{"compound": "Sn2CsI4Br", "space_group": "No. 140", "method": "r²SCAN+rVV10", "density [g/cm³]": 5.15, "energy above competing phases [meV/atom]": 7, "cohesive energy [eV/atom]": 2.80}
{"compound": "yttrium indium sulfide (YInS2)", "space_group": "No. 164", "method": "optB86b-vdW", "density [g/cm³]": 4.33, "energy above competing phases [meV/atom]": 69}
{"compound": "Cs6LiPb8", "space_group": "R-3", "method": "r²SCAN+rVV10", "density [g/cm³]": 5.75, "cohesive energy [eV/atom]": 2.40, "states at Fermi level [per eV per atom]": 0.518}
{"compound": "potassium niobium oxide (K2Nb2O5)", "space_group": "No. 123", "method": "r2SCAN meta-GGA", "density [g/cm³]": 4.49, "energy above competing phases [meV/atom]": 109, "cohesive energy [eV/atom]": 5.67, "states at Fermi level [per eV per atom]": 0.28}
{"compound": "K3N", "space_group": "R-3c", "system": "no spin", "method": "r2SCAN meta-GGA", "density [g/cm³]": 1.13, "cohesive energy [eV/atom]": 1.36, "states at Fermi level [per eV per atom]": 0.598}
{"compound": "MoGeSi", "space_group": "No. 129", "method": "r2SCAN meta-GGA", "density [g/cm³]": 7.63, "energy above competing phases [meV/atom]": 45, "states at Fermi level [per eV per atom]": 0.08}
{"compound": "Sc3Ta2N6", "space_group": "C2/m", "method": "DFT (PBEsol)", "density [g/cm³]": 7.68, "states at Fermi level [per eV per atom]": 0.19}
{"compound": "CuGaSnS4", "space_group": "I-4", "method": "r2SCAN meta-GGA", "density [g/cm³]": 4.13, "energy above competing phases [meV/atom]": 33}
{"compound": "potassium thallium indium telluride (K2TlInTe4)", "space_group": "No. 121", "method": "DFT (PBEsol)", "density [g/cm³]": 5.63}
{"compound": "NaOH (sodium hydroxide)", "space_group": "No. 36", "method": "DFT (PBEsol)", "density [g/cm³]": 2.34, "measured": "NaOH (Cmcm): density = 2.03 g/cm³"}
{"compound": "Sr4GeS5", "space_group": "No. 11", "method": "r2SCAN meta-GGA", "density [g/cm³]": 3.46, "energy above competing phases [meV/atom]": 32, "cohesive energy [eV/atom]": 4.60}
{"compound": "Sb3Te", "space_group": "No. 164", "system": "spin polarization neglected", "method": "r²SCAN+rVV10", "density [g/cm³]": 6.77, "cohesive energy [eV/atom]": 2.71, "states at Fermi level [per eV per atom]": 0.544}
{"compound": "NdZn2", "space_group": "Imma", "method": "r2SCAN meta-GGA", "density [g/cm³]": 7.22, "energy above competing phases [meV/atom]": -45, "states at Fermi level [per eV per atom]": 0.81}
{"compound": "Zn(IO3)2 (zinc iodate)", "space_group": "No. 143", "method": "r²SCAN+rVV10", "density [g/cm³]": 5.53, "energy above competing phases [meV/atom]": 15, "cohesive energy [eV/atom]": 3.08, "measured": "Zn(IO3)2 (phase not stated): density = 5.063 g/cm³ (278 K)"}
{"compound": "calcium bismuth bromide (CaBiBr2)", "space_group": "No. 166", "method": "r²SCAN+rVV10", "density [g/cm³]": 4.91, "energy above competing phases [meV/atom]": 31, "cohesive energy [eV/atom]": 3.61}
{"compound": "PbGe2Br3Cl3", "space_group": "No. 143", "method": "rev-vdW-DF2", "density [g/cm³]": 4.48}
{"compound": "Co-Be compound CoBe2", "space_group": "No. 63", "system": "spin polarization neglected", "method": "r2SCAN meta-GGA", "density [g/cm³]": 5.14, "cohesive energy [eV/atom]": 4.30, "states at Fermi level [per eV per atom]": 0.277}
{"compound": "Sr-Cu compound SrCu2", "space_group": "No. 191", "method": "r2SCAN meta-GGA", "density [g/cm³]": 5.40, "cohesive energy [eV/atom]": 3.23, "states at Fermi level [per eV per atom]": 0.381}
{"compound": "barium magnesium silicide (BaMg4Si2)", "space_group": "No. 65", "method": "r²SCAN+rVV10", "density [g/cm³]": 2.93, "energy above competing phases [meV/atom]": 33, "cohesive energy [eV/atom]": 3.01, "states at Fermi level [per eV per atom]": 0.28}
{"compound": "CuSr2SbBr2", "space_group": "No. 160", "method": "r²SCAN+rVV10", "density [g/cm³]": 4.67, "energy above competing phases [meV/atom]": 42, "cohesive energy [eV/atom]": 3.88}
{"compound": "Zr-Ni-Cu-Al compound Zr13Ni3Cu17Al", "space_group": "No. 1", "method": "r2SCAN meta-GGA", "density [g/cm³]": 7.68, "energy above competing phases [meV/atom]": 25, "cohesive energy [eV/atom]": 4.87, "states at Fermi level [per eV per atom]": 0.73}
{"compound": "gold iridium telluride (AuIrTe4)", "space_group": "No. 10", "method": "r²SCAN+D4", "density [g/cm³]": 9.31, "energy above competing phases [meV/atom]": -26, "states at Fermi level [per eV per atom]": 0.13}
{"compound": "barium cadmium telluride (BaCdTe2)", "space_group": "No. 62", "method": "r2SCAN meta-GGA", "density [g/cm³]": 5.54, "energy above competing phases [meV/atom]": 48, "cohesive energy [eV/atom]": 3.21}
{"compound": "Li4BH4Cl3", "space_group": "No. 9", "method": "r2SCAN meta-GGA", "density [g/cm³]": 1.45, "cohesive energy [eV/atom]": 3.36}
{"compound": "LaPdPt2Au2", "space_group": "Cmmm", "method": "r2SCAN meta-GGA", "density [g/cm³]": 14.59, "cohesive energy [eV/atom]": 5.05, "states at Fermi level [per eV per atom]": 0.403}
{"compound": "ThSbTe", "space_group": "Immm", "method": "r²SCAN+rVV10", "density [g/cm³]": 8.18, "energy above competing phases [meV/atom]": 60, "cohesive energy [eV/atom]": 5.05}
{"compound": "Au-Sn compound Au4Sn5", "space_group": "No. 160", "method": "DFT (PBEsol)", "density [g/cm³]": 10.98, "states at Fermi level [per eV per atom]": 0.43}
{"compound": "Na-Hg-Bi compound NaHgBi", "space_group": "No. 216", "method": "r2SCAN meta-GGA", "density [g/cm³]": 8.25, "cohesive energy [eV/atom]": 1.56, "states at Fermi level [per eV per atom]": 0.127}
{"compound": "La2S3", "space_group": "Pnma", "method": "r²SCAN+rVV10", "density [g/cm³]": 4.98, "energy above competing phases [meV/atom]": -77, "cohesive energy [eV/atom]": 6.08, "measured": "density = 4.93 g/cm³ (type A); La2S3 (phase not stated): cohesive energy = 683.6 kcal/mol"}
{"compound": "calcium titanium sulfide (Ca2TiS4)", "space_group": "No. 62", "method": "r²SCAN+rVV10", "density [g/cm³]": 2.39, "cohesive energy [eV/atom]": 5.10}
{"compound": "YHSe", "space_group": "P-6m2", "method": "r2SCAN meta-GGA", "density [g/cm³]": 5.61, "energy above competing phases [meV/atom]": -88, "cohesive energy [eV/atom]": 4.66}
{"compound": "calcium gold phosphide (CaAu3P2)", "space_group": "No. 194", "method": "DFT (PBEsol)", "density [g/cm³]": 9.08, "states at Fermi level [per eV per atom]": 0.20}